Calculated properties

## As2NaO7Y (space group C2, #5)
HSE results
calculated electronic band gap: 5.79 eV